Computed values

1. the reaction HCHO* → HCO* + H* on Ir(111) precovered with 2.9 CH2CHCH2 per nm², 1.03 nm² cell: RPBE//rev-vdW-DF2 (remark: not checked against measurements) reaction energy for separately adsorbed reactants and products -0.55 eV
2. reaction between adsorbed Pt(acac)2 and one oxygen adatom on Pt(111) yielding surface-bound Pt(CH₃C(O)CHC(CH₂)O)(acac) and OH species, acac: acetylacetonate: optB88-vdW//rev-vdW-DF2 (remark: this method puts whole depositions too far uphill) reaction energy for separately adsorbed reactants and products -0.22 eV
3. otherwise clean Ge(001)-2×1, reaction NH2* → NH* + H* (decomposition of an adsorbed fragment; the group's H moves to a surface Ge atom that is three or more bonds from its site, and its N atom bonds to a surface Ge atom that is bonded to its site) at the two atoms of one dimer (Ge-NH2 and Ge-H), 2.56 nm² cell: rev-vdW-DF2//r2SCAN+rVV10 (remark: not checked against measurements) net energy change on reaction, ΔE 0.65 eV, ΔE_rxn, product at the best site found 0.53 eV
4. the reaction CH2C(O)CHC(C)O* → CH2C(O)CHCO* + C* on Rh(100): rev-vdW-DF2 (remark: not checked against measurements) reaction energy for separately adsorbed reactants and products -1.03 eV
5. the reaction Hf(CH3O)(MeCp)* → Hf(MeCp)* + CH3O* on Hf/N-terminated HfN(100): RPBE//rev-vdW-DF2 (remark: this method puts whole depositions too far uphill) reaction energy for separately adsorbed reactants and products 0.42 eV
6. step SiClOCH(CH₃)₂* → CH₃CH(CH₃)O* + SiCl* on the (131) surface of C54-TiSi₂ (a < b < c) with Si/Ti termination: RPBE//rev-vdW-DF2 (remark: not checked against measurements) reaction energy for separately adsorbed reactants and products -0.25 eV
7. the reaction Al(CH3CH(CH2)CH3)2I* → Al(CH3CH(CH2)CH3)I* + CH3CH(CH2)CH3* on Al/Cu-terminated η2-CuAl(001) (axes b < c < a): rev-vdW-DF2 (remark: this method puts whole depositions too far uphill) reaction energy for separately adsorbed reactants and products -0.20 eV
8. detachment of the CH₂CHCHCHCHCH ring from Ru(cyclo[CH₂CHCHCHCHCH])(CO)₃* on Ru(101̄1), with the ring and Ru(CO)₃ both remaining adsorbed: r2SCAN+rVV10//rev-vdW-DF2 (remark: this method puts whole depositions too far uphill; an adsorbate's ring lies on the surface, and has nearly left its metal; a ligand is bound by another atom than usual) reaction energy for separately adsorbed reactants and products -0.20 eV